{"compound": "bare AlN (101̄0) substrate", "system": "surface Al atom (bonded to 3 N, and to C of the adsorbate; 0.2 Å above the adsorbate-free surface's top heavy atom) beside reacted GaEt3 (split into C4H10Ga (on Al and N) and C2H5 (on Al)), adsorption density 1.08 nm⁻²", "method": "r2SCAN ΔSCF on r2SCAN+rVV10 geometries", "remark": "its lab check passed, but had no case like this; other products may be lower", "Al 2p3/2 binding energy shift relative to the substrate peak [eV]": -0.63, "initial-state contribution to the substrate-referenced aluminum 2p3/2 binding-energy shift [eV]": -0.73, "final-state (screening) contribution to the Al 2p3/2 binding energy shift from the substrate line [eV]": 0.10}
{"compound": "α-Al₂O₃ (0001) (hydroxylated, bridging OH: 15.3 nm⁻²)", "system": "Al atom (in C4H10AlO; bonded to O and C, and to 2 O of the surface) of the adsorbed product of the step O-AlEt2* + H2O2 → O-AlEt(OEt)* + H2O (earlier: AlEt3 monomer binds at O-H and loses Et as C2H6), adsorption density 0.73 nm⁻²", "method": "HSE06 ΔSCF on r2SCAN+rVV10 geometries", "remark": "its lab check passed, but had no case like this; the product may have lower forms", "Al 2p3/2 binding energy shift relative to the substrate peak [eV]": -0.08}